First-principles data

(111)-oriented orthorhombic Au2O3 surface (space group Fdd2), outermost layer O, subsurface Au, from the bulk band edges by r2SCAN meta-GGA -> electron affinity 5.79 eV
NaGaO2 (space group Pna21), Ga on Na's site by r2SCAN with HSE06 band edges (remark: further charges may be stable) -> transition level above valence band (+2/+1) 3.35 eV, transition level below conduction band (+2/+1) 1.31 eV, transition level above valence band (+1/0) 3.38 eV, transition level below conduction band (+1/0) 1.27 eV
Sc6Mg3O (space group R-3m), (10-11) surface, ending in ScMg2 over 2 Sc by r2SCAN meta-GGA -> work function 3.60 eV
trigonal Zn2SeS (space group P3m1), interstitial Se (Se_i) by r2SCAN with HSE06 band edges -> unpaired electrons (charge +1) 1, unpaired electrons (charge 0) 0.00, unpaired electrons (charge -2) 0.00
(111)-oriented cubic Ca2BiO4 surface (space group Fd-3m), outermost layer 1.5 O (out of 4 O), subsurface Bi, from the bulk band edges by HSE06 hybrid DFT -> electron affinity 3.98 eV
rhombohedral CoZrF6 by r2SCAN+U -> net moment 0.00 μB/atom
m-ZrO2, N–F defect pair (N_O–F_O) by HSE06 hybrid DFT (remark: F_O–N_O(+5) may not be converged) -> transition level above valence band (+5/+3) 1.33 eV, transition level below conduction band (+5/+3) 3.88 eV
BeAl2SiN4 (space group I-42m), (102) surface, ending in BeAl2SiN4 over BeAl2SiN4, from the bulk band edges by r2SCAN meta-GGA -> ionization energy 6.63 eV